DFT results

CH3NH adsorbed on Si-terminated Mo5Si3(110) / rev-vdW-DF2 / q_Bader(ads) -0.42 e / ΔΦ_ads at an area of 1.01 nm² per adsorbate -0.46 eV / upper end of the adsorbate's harmonic vibrational spectrum 3349 cm^-1
surface-bound CH3CH2C on aluminum-terminated Al3Ta(110) / rev-vdW-DF2 / q_Bader(ads) -1.77 e / ΔΦ_ads at an area of 1.4 nm² per adsorbate 0.03 eV / upper end of the adsorbate's harmonic vibrational spectrum 2996 cm^-1
Ru(dmbd) adsorbed on Ru(10-15), dmbd: 2,3-dimethylbutadiene / rev-vdW-DF2 / q_Bader(ads) -0.26 e / ΔΦ_ads at an area of 1.35 nm² per adsorbate -0.71 eV / upper end of the adsorbate's harmonic vibrational spectrum 3050 cm^-1
Co(0001) with adsorbed CH3N(CH2)CHCH(O)N(CH3)CH3 / rev-vdW-DF2 / q_Bader(ads) -0.98 e / ΔΦ_ads at an area of 0.85 nm² per adsorbate -1.58 eV / upper end of the adsorbate's harmonic vibrational spectrum 3046 cm^-1
CF2 adsorbed on Si(110), with one H on each top Si atom, coverage 0.80 per nm², intact / r2SCAN+rVV10 (remark: at best metastable, as a reacted form is lower in r2SCAN+rVV10; a bond of the surface opens; some Bader basins are ill defined) / total Bader charge summed over the adsorbate atoms, net of nuclear charge -0.85 e
Mo(111) with adsorbed CH2NC / rev-vdW-DF2 / q_Bader(ads) -1.48 e / ΔΦ_ads at an area of 1.2 nm² per adsorbate -0.10 eV / upper end of the adsorbate's harmonic vibrational spectrum 3015 cm^-1
TiI4 adsorbed on OH-terminated amorphous Al2O3 (7.2 OH nm⁻²), adsorbed without dissociation, 0.90/nm² / r2SCAN+rVV10 (remark: partly dissociated, with a bond stretched by over 18%; one small patch, and a learned potential made the glass; the surface is metastable, as it has a lower form; a bond of the surface opens) / total Bader charge summed over the adsorbate atoms, net of nuclear charge -0.12 e / vacuum level shift ΔE_vac due to adsorption 1.27 eV
CH2CHCHCH/MoSi2(10-11) (hexagonal phase, Si termination) / rev-vdW-DF2 / q_Bader(ads) -1.98 e / ΔΦ_ads at an area of 1.07 nm² per adsorbate -0.56 eV / upper end of the adsorbate's harmonic vibrational spectrum 3012 cm^-1
SiH2(NEt2)2 adsorbed on Si0.5Ge0.5(100)-(2×1), with one H on each dimer atom, adsorbed without dissociation, 0.41/nm² / r2SCAN+rVV10 (remark: one random arrangement of the alloy) / total Bader charge summed over the adsorbate atoms, net of nuclear charge -0.01 e / vacuum level shift ΔE_vac due to adsorption -0.20 eV
MeSH adsorbed on amorphous HfO2 with 6.7 OH per nm², coverage 0.84 per nm², intact / r2SCAN+rVV10 (remark: one small patch, and a learned potential made the glass) / total Bader charge summed over the adsorbate atoms, net of nuclear charge 0.03 e / vacuum level shift ΔE_vac due to adsorption -0.11 eV
CH3CH2CH2 on the Al/Sc-terminated (111) surface of Al3Sc / rev-vdW-DF2 / q_Bader(ads) -0.75 e / ΔΦ_ads at an area of 1.16 nm² per adsorbate -0.50 eV / upper end of the adsorbate's harmonic vibrational spectrum 3013 cm^-1
surface-bound Nb(CO) on silicon-terminated NbSi2(10-12) / rev-vdW-DF2 (remark: the surface itself rearranges) / q_Bader(ads) -0.75 e / ΔΦ_ads at an area of 1.53 nm² per adsorbate -0.05 eV / upper end of the adsorbate's harmonic vibrational spectrum 1037 cm^-1
SOCl2 on unpassivated TiN(100), adsorbed without dissociation, 0.86/nm² / r2SCAN+rVV10 (remark: partly dissociated, with a bond stretched by over 18%; at best metastable, as a reacted form is lower in r2SCAN+rVV10) / total Bader charge summed over the adsorbate atoms, net of nuclear charge -1.42 e / work function change upon adsorption 1.48 eV
Ir(111) with adsorbed CH2OH / rev-vdW-DF2 / q_Bader(ads) -0.07 e / ΔΦ_ads at an area of 1.03 nm² per adsorbate -0.60 eV / upper end of the adsorbate's harmonic vibrational spectrum 3528 cm^-1
MgCp2 adsorbed on bare NiSi(010), in the setting Pnma, whose b is the shortest axis, adsorbed without dissociation, 0.89/nm² / r2SCAN+rVV10 (remark: partly dissociated, with a bond stretched by over 18%; the thin slab distorts; the surface is metastable, as it has a lower form; at best metastable, as a reacted form is lower in r2SCAN+rVV10) / total Bader charge summed over the adsorbate atoms, net of nuclear charge 0.09 e / work function change upon adsorption -0.60 eV
surface-bound C2 on silicon-terminated CoSi2(111) / rev-vdW-DF2 / q_Bader(ads) -1.67 e / ΔΦ_ads at an area of 1.12 nm² per adsorbate 0.09 eV / upper end of the adsorbate's harmonic vibrational spectrum 1737 cm^-1
surface-bound SiHCH2CHCH2 on silicon-terminated NiSi2(111) / rev-vdW-DF2 / q_Bader(ads) -0.89 e / ΔΦ_ads at an area of 1.15 nm² per adsorbate -0.46 eV / upper end of the adsorbate's harmonic vibrational spectrum 2972 cm^-1
ZnEt2 adsorbed on hydroxylated hexagonal La2O3(0001), with 10.0 OH per nm², adsorbed without dissociation, 0.83/nm² / r2SCAN+rVV10 (remark: one of several forms of this termination; the surface is metastable, as it has a lower form) / total Bader charge summed over the adsorbate atoms, net of nuclear charge -0.10 e / vacuum level shift ΔE_vac due to adsorption 0.63 eV
CHF3 on hydroxylated bixbyite Y2O3(111) with 3.1 bridging OH per nm², adsorbed without dissociation, 0.52/nm² / r2SCAN+rVV10 / total Bader charge summed over the adsorbate atoms, net of nuclear charge -0.06 e / vacuum level shift ΔE_vac due to adsorption 0.24 eV
Mo(NH2)(HI) adsorbed on Mo/N-terminated β-Mo2N(001) / rev-vdW-DF2 / q_Bader(ads) -0.24 e / ΔΦ_ads at an area of 1.08 nm² per adsorbate -0.40 eV / upper end of the adsorbate's harmonic vibrational spectrum 3402 cm^-1
ZrCp(NMe2)3 adsorbed on α-quartz SiO2(0001) with 9.7 geminal silanols per nm², coverage 0.70 per nm², intact / r2SCAN+rVV10 / total Bader charge summed over the adsorbate atoms, net of nuclear charge 0.10 e / vacuum level shift ΔE_vac due to adsorption -0.59 eV
HNMe2 adsorbed on bare rutile SnO2(110), adsorbed without dissociation, 0.78/nm² / r2SCAN+rVV10 / total Bader charge summed over the adsorbate atoms, net of nuclear charge 0.19 e / vacuum level shift ΔE_vac due to adsorption -0.91 eV
MeOH adsorbed on hydroxylated monoclinic ZrO2(-111), with 4.5 bridging OH per nm², coverage 0.75 per nm², intact / r2SCAN+rVV10 (remark: a bond of the surface opens) / total Bader charge summed over the adsorbate atoms, net of nuclear charge -0.01 e / vacuum level shift ΔE_vac due to adsorption -0.17 eV
GaMe3 adsorbed on AlN(0001), with NH2 on three in four of the top Al atoms and NH3 on the rest, adsorbed without dissociation, 1.00/nm² / r2SCAN+rVV10 (remark: the slab has an unscreened polarization field) / total Bader charge summed over the adsorbate atoms, net of nuclear charge -0.10 e / vacuum level shift ΔE_vac due to adsorption 0.85 eV